Within MACE-MPA-0+D3(BJ) (machine-learned potential), α-KHF2 in I4/mcm (+1.5% uniaxial strain along [110], other dimensions held) is found to have a strain energy per atom of 0.632 meV/atom and a uniaxial tensile stress (negative in compression) of 0.968 GPa.
Within PBEsol, IrCuAl<sub>2</sub> in P6<sub>3</sub>mc (-2.4% strain applied along the [1-100] axis) is found to have a D(E) averaged from about 0.2 eV below to about 0.2 eV above E<sub>F</sub> of 0.391 states/eV per atom, a strain energy per atom of 5.521 meV/atom and a uniaxial tensile stress (negative in compression) of -5.038 GPa.